Relaxed structures from a DFT study of the etch step (*Ge)3GeBr + HF(g) → (*Ge)3GeF + HBr(g) (HF replacing Br) on Ge(111), with one Br on each top Ge atom

They can include metastable forms and reference structures, such as a clean host or a free molecule. Learned potentials proposed many of the starting structures, and made any amorphous part.

A slab (Br9FGe54H10), relaxed in r2SCAN+rVV10 with the first 27 atoms held:
74
Lattice="11.9997 0 0 -5.9999 10.3921 0 0 0 27.5" pbc="T T F"
H 0 0 6
H 4 0 6
H 8 0 6
H -2 3.464 6
H 2 3.464 6
H 6 3.464 6
H -4 6.928 6
H 0 6.928 6
H 4 6.928 6
Ge 0 0 7.541
Ge 4 0 7.541
Ge 8 0 7.541
Ge -2 3.464 7.541
Ge 2 3.464 7.541
Ge 6 3.464 7.541
Ge -4 6.928 7.541
Ge 0 6.928 7.541
Ge 4 6.928 7.541
Ge 0 2.309 8.358
Ge 4 2.309 8.358
Ge 8 2.309 8.358
Ge -2 5.773 8.358
Ge 2 5.773 8.358
Ge 6 5.773 8.358
Ge -4 9.237 8.358
Ge 0 9.237 8.358
Ge 4 9.237 8.358
Ge 0.003 2.308 10.795
Ge 4.003 2.307 10.794
Ge 8.002 2.308 10.795
Ge -1.997 5.772 10.795
Ge 2.002 5.771 10.795
Ge 6.003 5.771 10.795
Ge -3.997 9.235 10.794
Ge 0.002 9.235 10.795
Ge 4.003 9.236 10.795
Ge 2.004 1.152 11.615
Ge 6.005 1.152 11.615
Ge 10.004 1.152 11.615
Ge 0.004 4.616 11.617
Ge 4.004 4.615 11.615
Ge 8.004 4.616 11.617
Ge -1.996 8.08 11.617
Ge 2.004 8.08 11.615
Ge 6.004 8.08 11.615
Ge 2.008 1.154 14.064
Ge 6.003 1.153 14.064
Ge 10.006 1.155 14.065
Ge 0.006 4.616 14.067
Ge 4.006 4.614 14.064
Ge 8.006 4.616 14.066
Ge -1.994 8.079 14.067
Ge 2.004 8.077 14.065
Ge 6.009 8.078 14.064
Ge 4.008 6.923 14.841
Ge -5.992 10.389 14.841
Ge 2.007 10.388 14.84
Ge -1.992 3.462 14.852
Ge 2.007 3.461 14.851
Ge 6.008 3.461 14.85
Ge -3.991 6.924 14.853
Ge 0.006 6.923 14.853
Ge -1.993 10.387 14.85
Br 0.03 0.002 17.156
Br 7.991 0.003 17.156
Br -1.989 3.452 17.158
Br 2.011 3.456 17.157
Br 6.01 3.457 17.156
Br -3.995 6.924 17.158
Br 0.017 6.924 17.159
Br 4.011 6.908 17.154
Br -1.989 10.384 17.156
H 4.004 9.274 18.62
F 4.017 9.225 19.547

A slab (Br9FGe54H10), relaxed in r2SCAN+rVV10 with the first 27 atoms held:
74
Lattice="11.9997 0 0 -5.9999 10.3921 0 0 0 27.5" pbc="T T F"
H 0 0 6
H 4 0 6
H 8 0 6
H -2 3.464 6
H 2 3.464 6
H 6 3.464 6
H -4 6.928 6
H 0 6.928 6
H 4 6.928 6
Ge 0 0 7.541
Ge 4 0 7.541
Ge 8 0 7.541
Ge -2 3.464 7.541
Ge 2 3.464 7.541
Ge 6 3.464 7.541
Ge -4 6.928 7.541
Ge 0 6.928 7.541
Ge 4 6.928 7.541
Ge 0 2.309 8.358
Ge 4 2.309 8.358
Ge 8 2.309 8.358
Ge -2 5.773 8.358
Ge 2 5.773 8.358
Ge 6 5.773 8.358
Ge -4 9.237 8.358
Ge 0 9.237 8.358
Ge 4 9.237 8.358
Ge 0.002 2.308 10.794
Ge 4.003 2.307 10.794
Ge 8.002 2.308 10.795
Ge -1.998 5.772 10.795
Ge 2.002 5.772 10.794
Ge 6.003 5.772 10.795
Ge -3.998 9.236 10.794
Ge 0.002 9.237 10.794
Ge 4.002 9.237 10.795
Ge 2.004 1.152 11.614
Ge 6.004 1.153 11.616
Ge 10.004 1.153 11.616
Ge 0.004 4.617 11.616
Ge 4.004 4.616 11.614
Ge 8.004 4.616 11.617
Ge -1.996 8.08 11.615
Ge 2.004 8.081 11.614
Ge 6.003 8.08 11.615
Ge 2.004 1.148 14.064
Ge 6.004 1.152 14.066
Ge 10.004 1.153 14.066
Ge 0.004 4.615 14.066
Ge 4.007 4.613 14.064
Ge 8.006 4.615 14.066
Ge -1.998 8.081 14.064
Ge 2.002 8.084 14.064
Ge 6.006 8.081 14.064
Ge 2.006 3.458 14.842
Ge 0.005 6.925 14.843
Ge 4.005 6.924 14.838
Ge -1.993 3.46 14.853
Ge 6.009 3.46 14.852
Ge -3.994 6.923 14.851
Ge -5.995 10.389 14.85
Ge -1.993 10.388 14.85
Ge 2.006 10.391 14.851
Br 2.012 3.439 17.154
Br -1.984 3.462 17.159
Br 6.005 3.462 17.158
Br -3.988 6.923 17.157
Br 0.001 6.931 17.156
Br 4.03 6.934 17.156
Br -5.989 10.386 17.157
Br -1.988 10.386 17.157
Br 2.011 10.382 17.157
H 2.133 5.81 18.604
F 2.021 5.749 19.524

A slab (Br8FGe54H9), relaxed in r2SCAN+rVV10 with the first 27 atoms held:
72
Lattice="11.9997 0 0 -5.9999 10.3921 0 0 0 27.5" pbc="T T F"
H 0 0 6
H 4 0 6
H 8 0 6
H -2 3.464 6
H 2 3.464 6
H 6 3.464 6
H -4 6.928 6
H 0 6.928 6
H 4 6.928 6
Ge 0 0 7.541
Ge 4 0 7.541
Ge 8 0 7.541
Ge -2 3.464 7.541
Ge 2 3.464 7.541
Ge 6 3.464 7.541
Ge -4 6.928 7.541
Ge 0 6.928 7.541
Ge 4 6.928 7.541
Ge 0 2.309 8.358
Ge 4 2.309 8.358
Ge 8 2.309 8.358
Ge -2 5.773 8.358
Ge 2 5.773 8.358
Ge 6 5.773 8.358
Ge -4 9.237 8.358
Ge 0 9.237 8.358
Ge 4 9.237 8.358
Ge 0.004 2.307 10.794
Ge 4.003 2.306 10.796
Ge 8.002 2.307 10.794
Ge -1.997 5.773 10.794
Ge 2.002 5.771 10.793
Ge 6.003 5.771 10.793
Ge -3.996 9.236 10.795
Ge 0.002 9.236 10.796
Ge 4.003 9.236 10.793
Ge 2.004 1.152 11.621
Ge 6.005 1.152 11.621
Ge 10.004 1.152 11.613
Ge 0.004 4.616 11.614
Ge 4.004 4.616 11.61
Ge 8.005 4.616 11.613
Ge -1.995 8.08 11.621
Ge 2.005 8.08 11.61
Ge 6.004 8.08 11.61
Ge 2.006 1.152 14.073
Ge 6.005 1.152 14.073
Ge 10.006 1.153 14.062
Ge 0.006 4.616 14.062
Ge 4.005 4.608 14.058
Ge 8.005 4.616 14.062
Ge -1.994 8.079 14.073
Ge 1.998 8.084 14.058
Ge 6.013 8.084 14.058
Ge -1.993 3.461 14.845
Ge 2.007 3.463 14.846
Ge 6.007 3.462 14.846
Ge -3.995 6.923 14.846
Ge 0.009 6.923 14.847
Ge 4.007 6.925 14.81
Ge -5.995 10.387 14.846
Ge 2.009 10.388 14.846
Ge -1.993 10.388 14.855
F 4.011 6.921 16.554
Br -1.988 3.456 17.153
Br 2.037 3.499 17.153
Br 5.989 3.499 17.152
Br 0.06 6.919 17.154
Br 7.965 6.92 17.153
Br 2.038 10.343 17.152
Br 5.986 10.341 17.153
Br -1.987 10.385 17.163
